{"compound": "gaseous GaCl2(hfac)⁻", "system": "doublet, anion of: dichloro(hexafluoroacetylacetonato)gallium", "method": "ωB97X-D3(BJ)", "Hirshfeld charge on Ga [e]": 0.53, "Hirshfeld net atomic charge on each chlorine [e]": -0.30, "hfac ligand Hirshfeld charge [e]": -0.92, "Hirshfeld spin density on Ga": 0.01, "Hirshfeld spin population ρ_spin of each Cl": 0.00, "Hirshfeld spin population on the CF3C(O)CHC(O)CF3 ligand": 0.99}